DFT results

We ran r2SCAN on IrMgO₆Sr [No. 149] and found that its calculated band gap is 0.00 eV.
We ran r2SCAN on ScCo4Ge6 [I-42m] and found that its reflectance at 450 nm is 49 %, its reflectance at 550 nm is 51 %, its reflectance at 633 nm is 48 % and its reflectance at 650 nm is 48 %.
When Cu₆HfSi₂ [No. 123] is calculated with r2SCAN, the avg. Bader charge (Hf) is 1.66 e, the avg. Bader charge (Cu) is -0.11 e and the avg. Bader charge (Si) is -0.49 e.
When AgGaLa [No. 12] is calculated with r2SCAN, the EFG Vzz (La) is 4.54 ×10²¹ V/m², the asymmetry parameter of the electric field gradient at La is 0.44, the magnitude of the La quadrupole coupling constant is 22.6 MHz, the highest pure quadrupole resonance frequency of lanthanum is 4.74 MHz, the EFG Vzz (Ag) is 10.1 ×10²¹ V/m² and the asymmetry parameter of the electric field gradient at Ag is 0.36.